Simulation summary

Formula; Space group; Case; Theory; Remark; Mean Fermi velocity [10⁵ m/s]
α-Ta2C; P-3m1; at 9 GPa; rSCAN; doubtful; 4.597
Ti2PtAl; P3m1; using the Ti2CuAl cell parameters; r2SCAN+SOC; doubtful; 2.824
hexagonal close-packed Zr; -; +2.4% [11-20] uniaxial strain; LDA; doubtful; 2.895
hexagonal close-packed Mg; -; -; PBE; doubtful; 9.210